DFT results

magnesium substituted on the zirconium site at the 180° domain wall on (010) in ferroelectric Pca2_1 ZrO2 (tetragonal order reversed and polar layers in registry across the DW (local Pbca structure), defect charge -2, site (0, 0, 0) of the nonpolar reference cell, 1 defect/54 Å² of DW) was studied in r2SCAN+rVV10, where its smallest Mg bond length, most stable domain-wall configuration equals 2.05 Å, its AIM charge of Mg (Bader partitioning) at its optimal site at the domain wall equals 1.78 e, its minimum Mg bond length in the lower-energy domain equals 2.05 Å and its Bader charge on Mg in the energetically favored domain equals 1.78 e.

Within r2SCAN+rVV10, Mg replacing Al at the 180° (10-10) DW in wurtzite-phase AlN (IDB* boundary (zigzag), defect carrying charge -1, sheet density of one defect per 185 Å²) is found to have a smallest Mg bond length, most stable domain-wall configuration of 2.00 Å, an AIM charge of Mg (Bader partitioning) at its optimal site at the domain wall of 1.69 e, a minimum Mg bond length in the lower-energy domain of 2.02 Å and a Bader charge on Mg in the energetically favored domain of 1.69 e.

Mg in place of Al paired with O in place of N at the 180° domain wall on (21-30) in wurtzite AlN (an IDB* with a kink every 2½ cells, whose step moves those kinks, charge 0, defect at (0.333, 0.667, 0) and (0.333, 0.667, -0.5) of the non-polar parent's cell, one defect per 82 Å² of wall) was studied in r2SCAN+rVV10, where its smallest Mg bond length, most stable domain-wall configuration equals 1.96 Å, its AIM charge of Mg (Bader partitioning) at its optimal site at the domain wall equals 1.70 e, its smallest O bond length, most stable domain-wall configuration equals 1.86 Å, its AIM charge of O (Bader partitioning) at its optimal site at the domain wall equals -1.79 e, its minimum Mg bond length in the lower-energy domain equals 1.99 Å and its Bader charge on Mg in the energetically favored domain equals 1.70 e.

Within r2SCAN+rVV10, Mg in place of Al paired with Hf in place of Al at the 180° domain wall on (21-30) in wurtzite AlN (an IDB* with a kink every 2½ cells, whose step moves those kinks, charge 0, defect at (0.333, 0.667, 0) and (-0.333, 0.333, -0.5) of the non-polar parent's cell, one defect per 82 Å² of wall) is found to have a smallest Mg bond length, most stable domain-wall configuration of 2.01 Å, an AIM charge of Mg (Bader partitioning) at its optimal site at the domain wall of 1.69 e, a smallest Hf bond length, most stable domain-wall configuration of 2.00 Å, an AIM charge of Hf (Bader partitioning) at its optimal site at the domain wall of 2.34 e, a minimum Mg bond length in the lower-energy domain of 2.01 Å and a Bader charge on Mg in the energetically favored domain of 1.69 e.